Simulation summary

reaction of the HF2⁻ anion with Hf(OH)3–OHf(OH)3 (model compound for HfO2) that cleaves the Hf–O linkage in water, 3 further explicit waters, etchant at 1 mol/L, a path on which the metal first binds the new group by ωB97M-V/SMD//B3LYP-D4 (remark: this method missed its lab check; includes the metal's uptake of water; the metal may hold too few waters; forms with a further bridge, which can be much lower, were left out) => electronic energy of the reactant complex relative to the separated reactants -166.9 kJ/mol, electronic energy of the first transition state relative to the separated reactants (Hf-F forms and H transfer) -161.3 kJ/mol, electronic energy of the second transition state relative to the separated reactants (Hf-F forms) -198.2 kJ/mol, electronic energy of the second intermediate relative to the separated reactants (with the bond whole and a new group other than water on the metal) -268.9 kJ/mol, electronic energy of the third transition state relative to the separated reactants (Hf-O breaks) -204.7 kJ/mol
OH⁻-induced Si–Si cleavage of Si(SiH3)(OH)2-SiH3 in water (cluster model for Si), 2 further explicit waters, etchant at 1 mol/L, associative path by ωB97M-V/SMD//B3LYP-D4 (remark: this method missed its lab check) => electronic energy of the reactant complex relative to the separated reactants -83.4 kJ/mol, electronic energy of the first transition state relative to the separated reactants (Si-O forms) -43.4 kJ/mol, electronic energy of the first intermediate relative to the separated reactants (adduct) -71.9 kJ/mol, electronic energy of the second transition state relative to the separated reactants (Si-Si breaks) -61.5 kJ/mol, electronic energy of the second intermediate relative to the separated reactants (with the bond broken and a new group on the center) -92.8 kJ/mol, electronic energy of the third transition state relative to the separated reactants (H transfer) -78.4 kJ/mol